{"formula": "BaPd5As2", "sg": "Immm", "xc": "r2SCAN", "volumetric mass density [g/cm³]": 8.98, "decomposition energy (negative if stable) [meV atom⁻¹]": 27, "crystal binding energy relative to isolated atoms [eV/atom]": 4.15, "N(EF) [per eV per atom]": 0.66}
{"formula": "chalcopyrite silver aluminum selenide", "xc": "r2SCAN", "volumetric mass density [g/cm³]": 4.95, "decomposition energy (negative if stable) [meV atom⁻¹]": -51, "crystal binding energy relative to isolated atoms [eV/atom]": 3.62, "measured": "density = 5.07 g/cm³ (chalcopyrite, X-ray)"}
{"formula": "monoclinic WSb₂O₆", "sg": "C2/m", "xc": "r²SCAN+rVV10", "volumetric mass density [g/cm³]": 6.92, "decomposition energy (negative if stable) [meV atom⁻¹]": 114, "crystal binding energy relative to isolated atoms [eV/atom]": 5.19, "measured": "WSb2O6 (tungstibite, P21212): density = 6.9 g/cm³ (single crystal)"}
{"formula": "tetragonal CrNb₇Si₈O₃₂", "sg": "I4̄2m", "xc": "r2SCAN", "volumetric mass density [g/cm³]": 4.74, "decomposition energy (negative if stable) [meV atom⁻¹]": 108, "crystal binding energy relative to isolated atoms [eV/atom]": 6.47, "N(EF) [per eV per atom]": 0.22}